Computed values

HSE06 ΔSCF on r2SCAN geometries run on zinc-blende SiGe, B atom occupying a Ge lattice site next to a P atom occupying a Ge lattice site, an ordered alloy, charge 0, atom: P with 4 Si at 2.34 to 2.42 Å, part of the defect (remark: such values missed their lab check, which had only other elements; one k-point can split like atoms by about 0.3 eV) finished: P 2p core-level shift with respect to P_Ge in the +1 charge state = -0.34 eV
B2GP-PLYP-D3(BJ)//ωB97X-D3(BJ) run on gas-phase dissociative ionization e⁻ + HfCl4(py) → HfCl3(py) + Cl⁺ + 2 e⁻, py: pyridine (remark: not checked against measurements) finished: thermochemical onset at 0 K = 17.75 eV
PBEsol on r2SCAN geometries run on Cu(111) without adsorbates, one impact of a neutral 35 eV Ar atom, impact along the surface normal, target point offset 0.1 Å from the highest Cu, initial lateral distances 0.10 Å to top Cu and 1.36 Å to subsurface Cu (2.1 Å deep), substrate temperature 0 K, at the time of maximum force on the incident particle (remark: not checked against measurements; one trajectory, not a mean) finished: potential energy change ΔE_pot from the resting slab and far-off projectile = 22.01 eV
optB88-vdW//r2SCAN+rVV10 run on NH/TiN(111) (1 ML, adsorbed at the next-layer N sites), reaction N-H* + MoO2Cl2 → N-MoOCl2(OH)*, simulation cell cross-section 0.93 nm² (remark: r2SCAN+rVV10 missed its lab check on barriers) finished: apparent barrier (transition state vs. separated reactants) = -0.26 eV
RPBE//r2SCAN+rVV10 run on fluorinated alpha-Al2O3(0001), 10.2 F/nm², ligand transfer F* + TiCl4 → Cl* + TiFCl3, which hands Cl to a top Al atom (originally bonded to 2 O and 2 F), 1.37 nm^2 surface supercell (remark: r2SCAN+rVV10 missed its lab check on barriers; a higher saddle may lie on the way; a lower path may exist; the starting site has a lower form) finished: Ea from the adsorbed state = 0.06 eV, energy of the transition state relative to the isolated reactants = 0.31 eV, reverse barrier from the adsorbed products = -0.02 eV, highest overall barrier between any state and a later state, with the desorption step counted = 0.33 eV
ωB97M-V/SMD//B3LYP-D4 run on third saddle point on the path by which water, aided by H2SO4, cleaves the Si–N bond of the silicon nitride model compound Si(NHSiH3)3-NH2 in aqueous solution, 3 further explicit waters, etchant at 1 mol/L, its parts already together, associative path; at this point: H transfer finished: WBI(Si–N_leaving) = 0.43, intrinsic atomic orbital (IAO) charge on the Si center = 1.71 e, net atomic charge of the leaving N from IAO population analysis = -0.76 e
scalar-relativistic LDA run on an isolated pair of neutral Cd and W atoms, lowest electronic state found, spin-unrestricted (remark: unlike r2SCAN's) finished: number of excess majority-spin electrons at a distance of 1.1 Å = 2, number of excess majority-spin electrons at a distance of 1.8 Å = 4
r2SCAN on r2SCAN+rVV10 geometries run on uncovered (0001) face of ruthenium, surface Ru atom (bonded to 9 Ru, and to Ru of the adsorbate; level with the adsorbate-free surface's top heavy atom) beside the adsorbed product of the step RuO4 → RuO3* + O*, areal coverage of 0.99 per square nanometer (remark: the product may have lower forms) finished: net Bader charge of the ruthenium atom in the ground state = -0.02 e, net Bader charge of the core-ionized ruthenium atom, core-hole charge included = -0.31 e
ωB97M-V//ωB97X-D3(BJ) run on electron-induced dipolar dissociation (DD) of an isolated TiO molecule into Ti⁺ and O⁻ (remark: not checked against measurements; unsure, as CCSD(T) disagrees) finished: thermochemical onset at 0 K = 11.64 eV
rev-vdW-DF2 run on TiI4 adsorbed on Si-terminated TiSi(210) (axes b < c < a) finished: minimum adsorbate–surface Ti–Si distance = 2.48 Å, shortest Ti_ads–Ti_surf distance = 3.12 Å, minimum adsorbate–surface I–Ti distance = 2.82 Å, minimum adsorbate–surface I–Si distance = 3.02 Å, longest intra-adsorbate Ti-I bond length = 3.00 Å
transition-state theory on HSE06-D3(BJ)//r2SCAN+rVV10 with a CCSD(T) cluster correction run on otherwise H-covered Si(110), reaction SiH3CH3(g) → SiH3* + CH3* (dissociative adsorption) at two bonded surface atoms (bare Si and bare Si), 1.25 nm² cell (remark: r2SCAN+rVV10 missed its lab check on barriers) finished: log10 of the reaction rate per free site in s⁻¹ from the gas at 1 Torr and 400 °C = -6.1, log10 of the reaction rate per free site in s⁻¹ from the gas at 1 Torr and 600 °C = -4.3, log10 of the reaction rate per free site in s⁻¹ from the gas at 1 Torr and 800 °C = -3.1, log10 of the reaction rate per free site in s⁻¹ from the gas at 1 Torr and 1000 °C = -2.3, log10[k(400 °C)/s⁻¹], starting from the adsorbed state = 1.8, log10[k(600 °C)/s⁻¹], starting from the adsorbed state = 4.2
r2SCAN-D4//ωB97X-D3(BJ) run on gas-phase dissociative ionization e⁻ + SMe → H2CS⁺ + H + 2 e⁻, parent molecule: methanethiyl radical (remark: not checked against measurements) finished: thermochemical onset at 0 K = 11.48 eV
DFT (r2SCAN) run on zinc-blende SiC (3C, F-43m) with 6.25% B substitution on the Si sublattice (3.0×10²¹ dopants/cm³), regularly spaced neutral dopants, constrained to the pristine r2SCAN cell, no SO coupling (remark: not checked against measurements) finished: number of mobile holes per impurity atom = 1
DFT (r2SCAN) run on Be interstitial in hydrogenated amorphous silicon carbonitride (a-SiCN:H, 39 at.% H), charge state +2, averaged over the lowest-energy site in each cell (remark: the glass is a bond-switching model) finished: QTAIM charge of Be = 1.73 e, total spin moment of the cell = 0 μB
DFT (PBEsol) run on NiSi2, densely packed step exposing a triangular microfacet (step B) on the (111) facet, fluorite structure, unreconstructed, terrace ending in a whole Si-Ni-Si layer, one layer high, from the vicinal (221) surface with terraces 11.0 Å wide, third lowest-energy edge termination in PBEsol at midway chemical potentials, whose least coordinated atom is Si with 4 neighbours, with 1 more Si atom per period than the crystal and its terraces would have finished: reduction in step energy per period due to relaxation = 310 meV, additional missing neighbours per period along the step compared with the terraces (within 2.80 Å) = 3.33, step-edge repeat length = 3.81 Å, step height h = 3.11 Å
LAK on r2SCAN geometries run on non-crystalline InGaZnO4 formed by cooling at 270 kelvin per picosecond, Ga atom (bonded to 4 O; 3.23 Å from the defect) at interstitial H (charge -1; as H on metal; nearest metals Zn at 1.6 Å, In at 1.9 Å, Zn at 2.9 Å, In at 3.1 Å and Ga at 3.2 Å) (remark: such values missed their lab check; a learned potential made the glass; usually not the lowest form at this charge) finished: C_Q (e²qQ/h) of ⁷¹Ga = 18.1 MHz
rev-vdW-DF2 run on an adlayer of OH on Si-terminated NbSi2(10-12), 1.53 nm² cell (remark: the surface itself rearranges; at best metastable in rev-vdW-DF2; may be far too high, as forms that rebuild the surface were set aside) finished: work function of the adsorbate-covered surface at 19.6 per nm² = 3.46 eV, average QTAIM (Bader) charge per adsorbate at 19.6 nm⁻² = -0.80 e
optB88-vdW//rev-vdW-DF2 run on SiCl3F adsorbed at the Si-terminated (011) face of MnP-structured RhSi, with axes b < a < c (remark: the same calculation in rev-vdW-DF2 missed its lab check) finished: adsorption energy ΔE_ads (exothermic negative) = -0.54 eV, formation energy referenced to gas-phase HF, SiH4, HCl and H2 = -4.30 eV
r2SCAN+rVV10 run on densified glassy SiO2, one H2 molecule, bottleneck geometry for a single cell: centre to nearest atom of the empty glass 1.92 Å, ring composition 8 Si and 8 O, shortest guest–glass separation H···O 2.18 Å (remark: not checked against measurements; the glass is a bond-switching model) finished: permeation energy barrier ΔE_perm (top of the easiest pathway through the glass, with the free gas as zero) = 0.64 eV, bottleneck energy of the easiest diffusion path through the glass, relative to the most stable site = 0.77 eV, ZPE-corrected minus uncorrected permeation barrier = 0.14 eV
RPBE//r2SCAN+rVV10 run on GaF3(01-12) at its fivefold site, reaction GaI* + 2 F* → Ga vacancy + GaF2I(g) at a top Ga atom (originally bonded to 5 F), 2.01 nm² cell (remark: not checked against measurements; a state may be metastable) finished: energy required for desorption of the etch product = 1.71 eV
r2SCAN+rVV10//rev-vdW-DF2 run on Ti5Si3 in P63/mcm, (10-10) surface, outer planes as cut: Ti2/Ti2/Si2/Si2 at depths of 0.0/0.5/0.9/2.3 Å (remark: not checked against measurements) finished: specific surface energy (at mid-range chemical potentials) = 2.67 J/m^2
DFT (r2SCAN) run on WSi2 in I4/mmm, C11b phase, strained along the (001) normal, no lateral cell relaxation finished: elastic strain energy per atom under a tensile strain of 1.2% = 3.4 meV atom⁻¹, elastic strain energy per atom under a tensile strain of 3% = 20.1 meV atom⁻¹, elastic strain energy per atom under a tensile strain of 6% = 73.1 meV atom⁻¹, elastic strain energy per atom under a tensile strain of 9% = 148.9 meV atom⁻¹
HSE06 (partly with r2SCAN force constants) + T-matrix and Boltzmann transport run on wurtzite AlN in P63mc, interstitial Cl, charge +1, no free-carrier scattering, 1e20 defects/cm³ (remark: the same calculation in r2SCAN missed its lab check on dopants that give free carriers; the defect's scattering is probably a little low) finished: lattice thermal conductivity perpendicular to the c axis at 300 K = 133 W/(m K), κL ∥ c at 300 K = 124 W/(m K)
rev-vdW-DF2//r2SCAN+rVV10 run on bare W(110), reaction [S]* + Hf(OtBu)4 → OtBu* + [S]Hf(OtBu)3* (Hf(OtBu)4 = tetrakis(tert-butoxo)hafnium) at a full inhibitor layer of butanethiol (bound by BuSH → C4H9* + S* + ½ H2; 2.7 per nm²), less one molecule per cell,, 1.48 nm² cell (remark: not checked against measurements; the separated products may be too high) finished: reaction energy from the separated reactants to the separated products = 3.36 eV
detailed balance with unit sticking on rev-vdW-DF2 run on HI adsorbed on Al-terminated Al3Ti(110) (remark: this method missed its lab check on binding energies; some starts fell apart, so it may be short-lived) finished: log10 of the rate constant for desorption in s⁻¹ at 200 °C = 11.6, log10 of the rate constant for desorption in s⁻¹ at 300 °C = 12.0, log10 of the rate constant for desorption in s⁻¹ at 400 °C = 12.3
r2SCAN on r2SCAN+rVV10 geometries run on 2H-WS2:Nb (P63/mmc, [Nb] = 3.7×10²⁰ cm⁻³, 2% of W sites), non-SOC calculation, bulk layered phase, ordered array of charge-neutral dopants, undoped lattice constants from r2SCAN+rVV10 (remark: the same calculation in HSE06 missed its lab check) finished: optical effective mass of the undoped host at the same hole concentration in the rigid-band approximation = 0.712 m_0, unscreened plasmon energy of the undoped host at matched hole density in the rigid-band approximation (RBA) = 0.844 eV
PW6B95-D3(BJ)//ωB97X-D3(BJ) run on the gas-phase reaction Hf(CH3)2Cp2 + Si(OH)2(OSiH3)2 → Hf(OSi(OH)(OSiH3)2)(CH3)2Cp + CpH, second reactant: a molecular model of a geminal silanol; surface modeled: silica (remark: not checked against measurements; part of the path wasn't followed, so the barrier may be higher) finished: activation enthalpy at 298 K relative to the separated reactants on the singlet surface = 58.6 kJ mol⁻¹
rev-vdW-DF2 run on β-Si3N4(0001) with 6.0 NH2 and 6.0 NH per nm², band of the symmetric Mo-Cl stretch of Cl bonded to Mo (one mode per cell) at the reacting site before the step N-MoCl4* + NH3 → N-MoCl3(NH2)* + HCl (earlier: MoCl5 binds at N-H and loses Cl as HCl; one surface proton had also moved), 1.5 nm² cell (remark: not checked against measurements; less sure, as it couples to atoms that were held) finished: infrared band strength per cell for out-of-plane polarisation = 10 km/mol
r2SCAN with spin–orbit coupling run on Cu2Cd Laves phase in P63/mmc, r2SCAN structure finished: ballistic-limit conductance per cross-sectional area, current crossing the (0001) plane = 0.693 ×10¹⁵ S/m², ballistic-limit conductance per cross-sectional area, current crossing the (10-10) plane = 0.800 ×10¹⁵ S/m², ballistic-limit conductance per cross-sectional area, current crossing the (11-20) plane = 0.827 ×10¹⁵ S/m², ballistic-limit conductance per cross-sectional area, current crossing the (10-11) plane = 0.789 ×10¹⁵ S/m²
CCSD(T)//ωB97X-D3(BJ) run on gas-phase ion-pair formation e⁻ + Rh(CO)(CNMe) → Rh(CO)⁺ + CNMe⁻ (as loosely held pieces) + e⁻, CNMe: methyl isocyanide (remark: not checked against measurements) finished: thermochemical onset at 0 K = 9.87 eV
PBEsol ΔSCF on r2SCAN geometries run on HfZrO4 in Pc, N atom occupying an O lattice site, polar orthorhombic phase, Hf and Zr in alternate (001) planes, charge +3, on the O site with 2 Zr at 2.04 to 2.16 Å and 1 Hf at 2.13 Å, atom: O with 1 N at 1.45 Å, 2 Hf at 2.13 to 2.22 Å and 1 Zr at 2.58 Å, 1.4 Å from the defect (remark: such values missed their lab check) finished: O 1s BE shift referenced to the same crystallographic site in the pristine host = 2.85 eV, O 1s core-level shift with respect to the site-averaged pristine bulk value = 2.62 eV
ωB97M(2) with measured sublimation enthalpies run on reaction Rh(cod)Cp(g) + 1/9 (CH3)3CNH2(g) → Rh(s) + 5/6 cod(g) + 7/6 CpH(g) + 5/18 CH3CCH(g) + 1/9 HCN(g), cod: 1,5-cyclooctadiene (remark: the same calculation in ωB97M-V missed its lab check) finished: heat of reaction at 298 K (ΔH) = 1.50 eV